r2SCAN predicts that MgPtZn2 (space group Pnma) has an Im ε_inter at ħω = 0.5 eV of 75, an Im ε_inter at ħω = 0.75 eV of 39, an Im ε_inter at ħω = 1 eV of 28, an Im ε_inter at ħω = 1.25 eV of 31, an Im ε_inter at ħω = 1.5 eV of 25 and an Im ε_inter at ħω = 2 eV of 16.